Computed values

cubic Y2O3 [Ia-3], interstitial Co
functional: G0W0@r²SCAN + r²SCAN relaxation energies
remark: a lower state may be missing; less sure for a partly filled d or f shell; an unsure finite-size correction; the carriers may be the host's own; a charge may not be stable; the host's gap may be too narrow; not converged with the cell's size; not checked against measurements
(4+/3+) defect level above the top of the valence band: 0.10 eV

bimolecular gas-phase exchange Si(OCH3)4 + GeH4 → SiH(OCH3)3 + GeH3OCH3
functional: r²SCAN-D4//ωB97X-D3(BJ)
remark: not checked against measurements
ΔH_rxn at 298 K: 102.8 kJ mol⁻¹